AlIn2AsSb2 [I-4m2], biaxially strained by +3% in the (001) plane by r²SCAN -> V/N 31.8 Å³ per atom
WZrGe2Si2 [P4mm] by r²SCAN -> resistivity ρ at 300 K 21.4 μΩ·cm
HgZnTe2 [P3m1] by rev-vdW-DF2 -> formation enthalpy -0.23 eV per atom
Hf3Si4C7 [R3m] by SevenNet-0 (machine-learned potential) -> formation enthalpy -0.19 eV per atom